Simulation summary

At the DFT (PBE) level, Hf5Zr2N7 (C2/m) shows a volume of 12 Å³/atom.